First-principles data

1. InGaZnO₄ in a low-density amorphous state at 5.24 g/cm³, O atom (neighbours Ga at 1.93 Å (which has 4 O), In at 2.20 Å (5 O), In at 2.26 Å (5 O), In at 2.28 Å (5 O); 2.64 Å from the defect) at an O vacancy holding one H (charge -1; as H on metal; the missing O was bonded to 2 In and 1 Ga; nearest metals Ga at 1.8 Å, In at 2.2 Å, In at 2.5 Å, Ga at 3.2 Å and In at 3.5 Å): r2SCAN ΔSCF (remark: not checked against measurements; a learned potential made the glass; metals trap two of the electrons, and in HSE06 such forms are almost never as stable as charge +1; includes a lasting rearrangement of the glass; without the cell's charged background, about 0.2 eV higher per unit of positive charge) O 1s BE shift vs. mean O BE of the defect-free film 0.45 eV